First-principles data

| Crystal | Space group | Case | Method | Remark | Result |
|---|---|---|---|---|---|
| LaAu3As2 | P-1 | (100) surface, 8.4 Å film | PBEsol | - | density of states within about 0.2 eV of the Fermi level 0.237 states/eV per atom |
| tetragonal Ga2Ba3 | P4/mbm | neutral point defect H_i, supercell of 40 atoms, under barium-rich conditions | PET-OMat-S (machine-learned potential) | - | formation energy -0.7 eV |
| B2 YbZn | Pm-3m | Au substituting for Zn, 1 in 16 | LDA | doubtful | density of states within about 0.4 eV of the Fermi level 0.526 states/eV per atom |
| tetragonal Pt3RhSr2Si4 | P-4m2 | neutral point defect Pt_i, 30-atom supercell | BEEF-vdW | - | density of states within about 0.4 eV of the Fermi level 0.458 states/eV per atom |
| orthorhombic Cu5PdY6 | Cmmm | (010) surface plane, t_film = 14.6 Å | BEEF-vdW | doubtful: it includes the strain energy of another functional's geometry | surface energy 1.1 J/m² |
| cubic Co7Zr4Ge6 | Im-3m | point defect Sb_Ge, on 1 of 12 sublattice sites | r2SCAN | - | density of states within about 0.4 eV of the Fermi level 0.571 states/eV per atom |
| Sr2IrGa2 | C2/m | (010) surface, 6.5 Å film | r2SCAN | - | work function 3.2 eV |
| monoclinic Co2TeO3Cl2 | P21/m | - | r²SCAN+rVV10 | - | net magnetic moment 0.8 μB per atom |
| rhombohedral GdKS2 | R-3m | point defect N_S, 3.85% N-doped | PBEsol | - | net spin moment of the cell 90 μB; largest spin moment on one atom 6.923 μB |
| orthorhombic Zn3AuSr2 | Fmmm | neutral point defect V_Zn (site 1 of 2), 36-atom supercell | r2SCAN | - | density of states within about 0.4 eV of the Fermi level 0.587 states/eV per atom |
| 2H-SnS2 | P-3m1 | Ta substituting for Sn, 1 in 9 | r²SCAN+rVV10 | doubtful | net spin moment of the cell 1 μB |
| orthorhombic Rh3W | Pmmn | (001) surface plane, t_film = 14.2 Å | TM | - | density of states within about 0.2 eV of the Fermi level 1.008 states/eV per atom |